First-principles data

| Crystal | Space group | Functional | Result |
|---|---|---|---|
| WNi3 | I4/mmm, tetragonal | DFT-r2SCAN | electronic density of states N(EF) with SO coupling 0.65 per eV per atom; binding energy per atom relative to free atoms (SOC included) 5.36 eV/atom |
| NiPt9Ga2 | P4/mmm, tetragonal | DFT-r2SCAN | electronic density of states N(EF) with SO coupling 0.88 per eV per atom |
| Hf2BiP | P63/mmc | DFT-r2SCAN | electronic density of states N(EF) with SO coupling 0.21 per eV per atom |
| Tl5Sr3Br12 | P-62m | r2SCAN+rVV10 | electronic density of states N(EF) with SO coupling 0.41 per eV per atom |
| CaPt2Si2 | P4/nmm, tetragonal | DFT-r2SCAN | electronic density of states N(EF) with SO coupling 0.42 per eV per atom; binding energy per atom relative to free atoms (SOC included) 5.34 eV/atom |
| Ta3WRu | Cmcm, orthorhombic | DFT-r2SCAN | electronic density of states N(EF) with SO coupling 0.28 per eV per atom; binding energy per atom relative to free atoms (SOC included) 7.56 eV/atom |
| VNi4Pt4 | I4/mmm, tetragonal | DFT-r2SCAN | electronic density of states N(EF) with SO coupling 0.78 per eV per atom; binding energy per atom relative to free atoms (SOC included) 5.11 eV/atom |
| Zr5Sn3Ge | P63/mcm, hexagonal | DFT-r2SCAN | electronic density of states N(EF) with SO coupling 0.50 per eV per atom |
| TaCo3 | R-3m | DFT-r2SCAN | electronic density of states N(EF) with SO coupling 0.75 per eV per atom; binding energy per atom relative to free atoms (SOC included) 5.44 eV/atom |
| Sr2Cu2Sn | Immm, orthorhombic | DFT-r2SCAN | electronic density of states N(EF) with SO coupling 0.26 per eV per atom |
| CaLaIrGa | Amm2, orthorhombic | DFT-r2SCAN | electronic density of states N(EF) with SO coupling 0.63 per eV per atom |
| MgAu2Zn6 | C2/m, monoclinic | DFT-r2SCAN | electronic density of states N(EF) with SO coupling 0.26 per eV per atom |
| Pt2Ga5 | C2/c, monoclinic | DFT-r2SCAN | electronic density of states N(EF) with SO coupling 0.18 per eV per atom |
| Ca3AgAu6Ge4 | Imm2, orthorhombic | DFT-r2SCAN | electronic density of states N(EF) with SO coupling 0.31 per eV per atom |
| Ca3Cu6Sn5 | Immm, orthorhombic | DFT-r2SCAN | electronic density of states N(EF) with SO coupling 0.36 per eV per atom |
| Ti6AuC4 | Cmcm, orthorhombic | DFT-r2SCAN | electronic density of states N(EF) with SO coupling 0.36 per eV per atom |
| WFeB | Pnma | DFT-r2SCAN | electronic density of states N(EF) with SO coupling 0.53 per eV per atom; binding energy per atom relative to free atoms (SOC included) 6.42 eV/atom |
| Rh3SnH | Pm-3m, cubic | DFT-r2SCAN | electronic density of states N(EF) with SO coupling 0.52 per eV per atom |
| Mg11Au4In9 | Cmmm, orthorhombic | DFT-r2SCAN | electronic density of states N(EF) with SO coupling 0.34 per eV per atom |
| Ti2Rh5Pt | Pbam, orthorhombic | DFT-r2SCAN | electronic density of states N(EF) with SO coupling 0.62 per eV per atom; binding energy per atom relative to free atoms (SOC included) 5.83 eV/atom |
| Mg5NiPt6 | Immm, orthorhombic | DFT-r2SCAN | electronic density of states N(EF) with SO coupling 0.34 per eV per atom; binding energy per atom relative to free atoms (SOC included) 4.40 eV/atom |
| BaPd4CuSb2 | R-3m | DFT-r2SCAN | electronic density of states N(EF) with SO coupling 0.59 per eV per atom |
| Sr3MgPt3 | Cmcm, orthorhombic | DFT-r2SCAN | electronic density of states N(EF) with SO coupling 0.41 per eV per atom |
| SrAgSb2 | P4/nmm, tetragonal | r2SCAN+rVV10 | electronic density of states N(EF) with SO coupling 0.55 per eV per atom |